Computed values

We ran PET-OMat-S (machine-learned potential) on BaCa3Sr2Fe2O12 (P-4) (remark: doubtful: the cell and its end members may not have kept one structure) and found that its enthalpy of mixing ΔH_mix from the I4/m end members Ba₂SrFeO₆ and Ca₂SrFeO₆ is 23.01 meV atom⁻¹.